Calculated properties

Crystal  Symmetry  Case  Method  Remark  Result  lab value
α-boron  -  ε_biax = -2.4% in the (0001) plane  GGA-PBEsol  doubtful  mean electronic relative permittivity 9.644; long-wavelength refractive index (mean over directions) 3.106  unstrained B (beta-rhombohedral, R-3m): electronic permittivity = 8.4 (polycrystal, short-wavelength side of the 21 um absorption band); unstrained B (phase not stated): refractive index = 3.4
InPO4 (indium(III) phosphate)  I41/amd, no. 141  -  HLE16  -  mean electronic relative permittivity 2.974; long-wavelength refractive index (mean over directions) 1.724; birefringence (extraordinary less ordinary index) 0.083  InPO4 (orthorhombic, Cmcm): refractive index = 1.618 (middle principal value)
CaZn3S4  Amm2, no. 38  -  r2SCAN+D3(BJ)  -  mean electronic relative permittivity 5.034; long-wavelength refractive index (mean over directions) 2.244  -
Cs2SeI4  I4/mmm  -  LDA  -  mean electronic relative permittivity 4.622; long-wavelength refractive index (mean over directions) 2.150  -
Cs2Na2OAt2  I4/mmm, no. 139  -  SG4  doubtful  mean electronic relative permittivity 3.736; long-wavelength refractive index (mean over directions) 1.933  -
scheelite-type calcium molybdate  -  -  GGA-PBEsol  -  mean electronic relative permittivity 4.079; long-wavelength refractive index (mean over directions) 2.020; birefringence (extraordinary less ordinary index) 0.012  refractive index = 1.974 (powellite, tetragonal, at 589 nm), size of the birefringence = 0.011 (powellite, at 589 nm)
TlHfS2Cl  P21/m, no. 11  under uniaxial strain of +3% in the [010] direction, other dimensions fixed  GGA-PBEsol  doubtful  mean electronic relative permittivity 6.793; long-wavelength refractive index (mean over directions) 2.606  -
NbCoSi  F-43m, no. 216  -  EV93  doubtful  mean electronic relative permittivity 22.22; long-wavelength refractive index (mean over directions) 4.714  -
ilmenite LN  -  -  r2SCAN+D3(BJ)-ATM  -  mean electronic relative permittivity 4.183; long-wavelength refractive index (mean over directions) 2.045; birefringence (extraordinary less ordinary index) -0.387  LiNbO3 (R3c): electronic permittivity = 4.5 (single crystal, at 1060 nm, square of refractive index at 1.06 um), refractive index = 2.31 (average index), size of the birefringence = 0.0919 (single crystal, at 600 nm)
Na4SrP2  R-3m, no. 166  -  GGA-PBEsol  doubtful  mean electronic relative permittivity 8.202; long-wavelength refractive index (mean over directions) 2.864  -
CsRbPdH4  P-4n2  -  r²SCAN  -  mean electronic relative permittivity 2.742; long-wavelength refractive index (mean over directions) 1.656; birefringence (extraordinary less ordinary index) 0.019  -
CdZnSSe  P3m1, no. 156  -  GGA-PBEsol  doubtful  mean electronic relative permittivity 6.800; long-wavelength refractive index (mean over directions) 2.608  -
AgCd2GaS4  I-42m, no. 121  -  GGA-PBEsol  doubtful  mean electronic relative permittivity 6.913; mean lattice thermal conductivity at 300 K 3.189 W/(m K); lattice thermal conductivity across the c axis at 300 K 3.282 W/(m K); mean lattice thermal conductivity at 300 K with a single isotope of each element 3.225 W/(m K); long-wavelength refractive index (mean over directions) 2.629  -
InGaY2N4  R3m, no. 160  -  r²SCAN  doubtful  mean electronic relative permittivity 6.848; long-wavelength refractive index (mean over directions) 2.617  -
Bi7SbO12  P1, no. 1  -  r2SCAN+D3(BJ)  -  mean electronic relative permittivity 5.091; long-wavelength refractive index (mean over directions) 2.256  -
Na2SnCl4F2  C2/m, no. 12  -  GGA-PBEsol  -  mean electronic relative permittivity 2.771; long-wavelength refractive index (mean over directions) 1.665  -
CsRbMg2Sb2  P4mm, no. 99  -  r²SCAN  -  mean electronic relative permittivity 6.607; long-wavelength refractive index (mean over directions) 2.570  -
BeZn3Te4  P-43m, no. 215  -  GGA-PBEsol  -  mean electronic relative permittivity 8.619; long-wavelength refractive index (mean over directions) 2.936; birefringence (extraordinary less ordinary index) 0.000  -
BaSr5Se3Te3  Cm  -  GGA-PBEsol  -  mean electronic relative permittivity 5.906; long-wavelength refractive index (mean over directions) 2.430  -
AgBSSe  I212121, no. 24  -  SG4  -  mean electronic relative permittivity 8.785; long-wavelength refractive index (mean over directions) 2.964  -
PdPbF6  R-3, no. 148  (0001) biaxial strain, ε∥ = +2%, ε⊥ = 0  SG4  -  mean electronic relative permittivity 3.766; long-wavelength refractive index (mean over directions) 1.941  -
KBaBiI6  P312, no. 149  -  r²SCAN  -  mean electronic relative permittivity 3.640; long-wavelength refractive index (mean over directions) 1.908; birefringence (extraordinary less ordinary index) -0.074  -
MgCuVO4  Cmcm, no. 63  -  LDA  -  mean electronic relative permittivity 5.839; long-wavelength refractive index (mean over directions) 2.416  -
Sr2Sn4TeS5  C2, no. 5  -  SOGGA  doubtful: the cells may differ in a second way, such as a distortion that only some of them made, so their differences needn't come from the stated change  mean electronic relative permittivity 12.51  -
CdGa2Se3Te  P1, no. 1  -  r²SCAN  -  mean electronic relative permittivity 7.068; long-wavelength refractive index (mean over directions) 2.659  -
KAsF4  C2, no. 5  -  r²SCAN  -  mean electronic relative permittivity 2.141; long-wavelength refractive index (mean over directions) 1.463  -
Li4HgP2  R-3m  -  GAM  -  mean electronic relative permittivity 6.017; long-wavelength refractive index (mean over directions) 2.453  -
YGaF6  Fm-3m, no. 225  -  LDA  -  mean electronic relative permittivity 2.067; long-wavelength refractive index (mean over directions) 1.438; birefringence (extraordinary less ordinary index) 0.000  -
Fr2KIBr2  C2/m, no. 12  -  GGA-PBEsol  -  mean electronic relative permittivity 2.839; long-wavelength refractive index (mean over directions) 1.685  -
MgBeGe2AsP3  P1  -  r²SCAN  -  mean electronic relative permittivity 9.662; long-wavelength refractive index (mean over directions) 3.108  -
SrCaTi2O6  R3, no. 146  -  r2SCAN+D3(BJ)-ATM  -  mean electronic relative permittivity 4.351; long-wavelength refractive index (mean over directions) 2.086; birefringence (extraordinary less ordinary index) -0.216  -
Rb2SrMgSb2  P-4m2, no. 115  -  GGA-PBEsol  doubtful  mean electronic relative permittivity 7.272; mean lattice thermal conductivity at 300 K 0.824 W/(m K); lattice thermal conductivity across the c axis at 300 K 0.902 W/(m K); lattice thermal conductivity along the c axis at 300 K 0.669 W/(m K); mean lattice thermal conductivity at 300 K with a single isotope of each element 0.827 W/(m K); long-wavelength refractive index (mean over directions) 2.697  -